Compound & Symmetry & Case & Functional & Result \\
\hline
Rb2LaScS4 & P-3m1 & - & SCAN+rVV10 & calculated smallest direct gap 2.779 eV \\
rhombohedral CsClF₆ & R3̄m, #166 & +1% uniaxial strain along [11-20] & HSE06 & volume 19.4 Å³/atom \\
orthorhombic Pt₆Nb₂TaMg₃ & Cmmm, #65 & - & PBEsol & density of states within about 0.4 eV of the Fermi level 0.413 states/eV per atom; shear modulus (Hill average) 99.95 GPa; Young's modulus (Hill average) 252.5 GPa; highest zone-centre vibration of the computed cell 321.6 cm⁻¹; energy of mixing from MgTaPt2 and MgNbPt2 in the P4/mmm structure -1.723 meV/atom; Poisson's ratio (Hill average) 0.263 \\
Sc3Ag2Zn & P4/mmm & - & PBEsol & elastic constant C33 116.3 GPa; elastic constant C44 55.94 GPa; Poisson's ratio (Hill average) 0.313; longitudinal speed of sound in a polycrystal 4.778 km/s; transverse speed of sound in a polycrystal 2.491 km/s; elastic Debye temperature 311.6 K \\